First-principles data

* 900 °C-grown Si with 10^20.16/cm³ Ga doping and 10^20.1/cm³ Sn co-doping: VASP (PBEsol with hybrid band edges) log₁₀(p/cm⁻³) 20.16, supersaturation in energy terms 0.332 eV
* trigonal SrBNCl2 (P3m1): r2SCAN+rVV10 ρ_calc 2.80 g/cc, signed distance to the hull of all other phases (positive above) 49 meV atom⁻¹, cohesive energy (E_coh) 5.41 eV/atom
* SrCuC (C2/m), (11-1) surface: DFT-r2SCAN surface formation energy 0.7 J/m^2
* trigonal Zr2ScPo6 (P-31m): r2SCAN+rVV10 formation energy per atom -0.8 eV/atom
* Hg4OF6 (P-43m): DFT-r2SCAN net magnetic moment μ 0.0 μB/atom
* Fe5GaSi4 (R-3m): DFT-r2SCAN formation energy per atom -0.2 eV/atom
* tetragonal Pb2KCl5 (I4/mcm): r2SCAN+rVV10 formation energy per atom -1.7 eV/atom
* ZrPtGe (Pnma), compare: structure: PBEsol against the same structure E − E_ref (PBEsol, ref: lower-energy structure in the trial report) -30 meV atom⁻¹
* monoclinic Y2Te3 (C2/m): DFT-HSE06 computed direct gap Eg^dir 1.90 eV, ρ_calc 5.32 g/cc, signed distance to the hull of all other phases (positive above) -105 meV atom⁻¹
* La3CuGeS7 (P63), (10-10) surface: DFT-r2SCAN surface formation energy 0.7 J/m^2
* orthorhombic U2Tl2O7 (Imma): DFT-HSE06 computed E_gap 3.4 eV
* tetragonal BaCN2: DFT-r2SCAN ρ_calc 4.51 g/cc, signed distance to the hull of all other phases (positive above) -444 meV atom⁻¹, cohesive energy (E_coh) 5.75 eV/atom; vs experiment: BaCN2 (orthorhombic, Pn21a or Pnma): density 3.11 g/cm³ (single crystal, X-ray density, X-ray diffraction)
* tetragonal ScLaGe (I4/mmm), (001) face: PET-MAD (on structures that it relaxed, not DFT) activation energy for dissociative chemisorption of N2(g) (ML potential energies and geometries) 1.08 eV, MLIP activation barrier Ea for dissociation of adsorbed N2 at MLIP-optimized geometries 1.83 eV
* monoclinic RhSiAs (P21/c): DFT-r2SCAN formation energy per atom -0.5 eV/atom
* tetragonal PbCsI3 (P4/mmm): DFT-HSE06 computed E_gap 1.7 eV
* cubic BiRuNb (F-43m): r2SCAN+rVV10 formation energy per atom -0.2 eV/atom
* C-doped GaAs (10^15.5 cm⁻³) grown at 550 °C with an anion share of 0.42: HSE (33% exact exchange) defect and phase energies with PBEsol corrections in mass action supersaturation in energy terms 1.24 eV
* tetragonal Pb2Rh (I4/mcm), (100) face: r2SCAN+rVV10 surface formation energy 0.8 J/m^2
* HfO2: polar orthorhombic HfO2 with 2 La and 2 H added, and 2 Hf and 1 O removed, in charge state −2, structure d4f65c: DFT-r2SCAN energy relative to the initial configuration -5.27 eV
* orthorhombic AuPdZr (Pnma): DFT-r2SCAN formation energy per atom -0.8 eV/atom
* NaLaTi2O6 (Pmn21): DFT-r2SCAN cell volume per atom 12 Å³ per atom
* hexagonal PdMg3 (P63/mmc): DFT-r2SCAN formation energy per atom -0.4 eV/atom
* HS–Si(O)–S–Si–Cl surface dimer: DFT-PBE strain and steric energy 1.61 eV per dimer, IP 5.19 eV
* GaP with 6×10¹⁵ cm⁻³ Be at +0.6% strain: effective-mass theory with HSE06 parameters and dopant level (remark: the next with an even envelope) next-level splitting 33.5 meV